Simulation summary

compound & space group & functional & result \\
\hline
L21 Ru$_2$MnGe & - & r²SCAN & shortest Ru–Ge distance 2.59 Å; shortest Ru–Mn distance 2.59 Å \\
orthorhombic AgAuTe$_2$ & Immm, no. 71 & r2SCAN+rVV10 & shortest Au–Te distance 2.74 Å; shortest Ag–Te distance 2.87 Å \\
tetragonal PbFe$_2$F$_8$ & I$\bar{4}$2m, no. 121 & r2SCAN+U & shortest Fe–F distance 1.87 Å; shortest Pb–F distance 2.37 Å \\
monoclinic PuSeS & P2$_1$/c, no. 14 & r²SCAN & nearest-neighbour Se–Se distance 2.54 Å; shortest Pu–S distance 2.86 Å \\
hexagonal Hf$_6$Ga$_2$B & P$\bar{6}$2m, no. 189 & r²SCAN & shortest Hf–B distance 2.47 Å; shortest Hf–Ga distance 2.86 Å \\
orthorhombic Ba$_3$Pd$_3$Au$_2$ & Cmcm, no. 63 & r²SCAN & nearest-neighbour Pd–Pd distance 2.63 Å; shortest Pd–Au distance 2.72 Å; shortest Ba–Pd distance 3.26 Å; shortest Ba–Au distance 3.37 Å \\
cubic SrReF$_6$ & Fm$\bar{3}$m, no. 225 & r²SCAN & shortest Re–F distance 1.96 Å; shortest Sr–F distance 2.41 Å \\
C10H12Br4N2Pb & C2/m & r2SCAN+rVV10 & shortest N–H distance 1.05 Å; shortest H–C distance 1.08 Å; shortest N–C distance 1.32 Å; shortest H–Br distance 2.15 Å; shortest Pb–Br distance 3.01 Å \\
tetragonal BaSr$_2$CaZn & P4/mmm, no. 123 & r²SCAN & shortest Ca–Zn distance 3.02 Å; shortest Sr–Zn distance 3.17 Å; shortest Ba–Sr distance 4.37 Å \\
tetragonal HoAgS$_2$ & P4$_3$2$_1$2, no. 96 & r²SCAN & shortest Ag–S distance 2.50 Å; shortest Ho–S distance 2.71 Å \\
Fe3O2(BO3) & Pnma & r2SCAN+U & shortest B–O distance 1.37 Å; shortest Fe–O distance 1.95 Å \\
trigonal K$_2$TeO$_3$ & P$\bar{3}$, no. 147 & r²SCAN & shortest Te–O distance 1.86 Å; shortest K–O distance 2.71 Å \\
monoclinic CdCrF$_5$ & C2/c, no. 15 & r2SCAN+U & shortest Cr–F distance 1.88 Å; shortest Cd–F distance 2.15 Å \\
monoclinic RbSr$_2$PuBr$_8$ & P2/m, no. 10 & r2SCAN+rVV10 & shortest Pu–Br distance 2.86 Å; shortest Sr–Br distance 2.99 Å; shortest Rb–Br distance 3.23 Å \\
CuSO4 & P-1 & r2SCAN+U & shortest S–O distance 1.47 Å; shortest Cu–O distance 1.91 Å \\
K4CuMg3F12 & I4/mmm & r2SCAN+U & shortest Cu–F distance 1.92 Å; shortest Mg–F distance 1.96 Å; shortest K–F distance 2.81 Å \\
CaPdAu2 & P4/mmm & r²SCAN & nearest-neighbour Au–Au distance 2.96 Å; shortest Ca–Pd distance 2.96 Å \\
orthorhombic Ba$_7$PS$_5$ & Cmcm, no. 63 & r2SCAN+rVV10 & shortest Ba–S distance 3.11 Å; shortest Ba–P distance 3.25 Å \\
orthorhombic Ce$_2$CoRu & Pmmn, no. 59 & r²SCAN & shortest Ce–Co distance 2.04 Å; shortest Ce–Ru distance 2.22 Å \\
monoclinic Ca$_4$ZnIn & C2/c, no. 15 & r²SCAN & nearest-neighbour Zn–Zn distance 2.97 Å; shortest Ca–Zn distance 3.10 Å; shortest Ca–In distance 3.31 Å \\
orthorhombic SrIrGe$_2$ & Cmcm, no. 63 & r²SCAN & shortest Ir–Ge distance 2.42 Å; shortest Sr–Ge distance 3.27 Å \\
orthorhombic La$_3$Pt$_4$In$_4$ & Immm, no. 71 & r²SCAN & shortest Pt–In distance 2.75 Å; shortest La–Pt distance 3.11 Å \\
monoclinic Ca$_2$CoF$_6$ & P2$_1$/c, no. 14 & r2SCAN+U & shortest Co–F distance 1.99 Å; shortest Ca–F distance 2.26 Å \\
tetragonal BaMgAgSb$_2$ & I$\bar{4}$m2, no. 119 & r2SCAN+rVV10 & shortest Ag–Sb distance 2.85 Å; shortest Mg–Sb distance 2.85 Å; shortest Ba–Sb distance 3.65 Å \\